formula, symmetry, system, method, computed band gap [eV]
Ba1 Sr2 Zn1, P4mm, -, DFT-HSE06, 0.0
Mo1 Nb2 Ta1 W2, -, "(100)-oriented film, ~10 Å thick, indexed on the ordered crystal's axes, outermost Mo replaced by Al", DFT-PBEsol, 0.0
As1 Ga3 N1 P1(100) surface, Imm2, t_film = 7.4 Å, DFT-HSE06, 0.8
La6 Ru2 Zn1(010) surface, C2/m, t_film = 5.2 Å, DFT-PBEsol, 0.0
Al2 Fe3(010) surface, Fdd2, t_film = 6.1 Å, DFT-PBEsol, 0.0
Y6Sb5Se, C2/m, "(010) surface, 19.2 Å film", DFT-HSE06, 0.0
LaLuCu2O5, Cm, -, DFT-HSE06, 0.0
P1 Sb2 Y3(100) surface, I4/mmm, t_film = 8.4 Å, DFT-PBEsol, 0.0
MgZrSb, -, "(100) film, about 11 Å thick (on the ordered crystal's own axes), with In for the outermost Mg", DFT (LDA), 0.0
Cd1 Cu2 Sn1 Te4, Fmm2, -, SG4, 0.0
Ca6 Hf1 O8, Fm-3m, -, TASK, 5.9
Ag1 Al1 La1 Y1, F-43m, -, DFT-PBEsol, 0.0